Calculated properties

[r2SCAN] Ba4MgGe2N6 (Fddd), (012) surface: surface energy = 0.82 J m⁻²
[r2SCAN] MgAl3(01-11) (No. 156): surface energy = 0.82 J m⁻²
[r2SCAN] Ti5Ge2N8(310) (No. 65): surface energy = 1.51 J m⁻²
[r2SCAN+rVV10] Na3AgGeTe4(110) (No. 218): surface energy = 0.35 J m⁻²
[r2SCAN] Sc4SiB4S(11-28) (No. 187): surface energy = 1.63 J m⁻²
[r2SCAN+rVV10] TiNb3Te3I5(01-18) (No. 160) (remark: may be polar): surface energy = 0.47 J m⁻²
[r2SCAN+U] FeNbO4(011) (No. 14): surface energy = 0.63 J m⁻²
[r2SCAN+D4] ScTeI(013) (No. 59): surface energy = 0.19 J m⁻²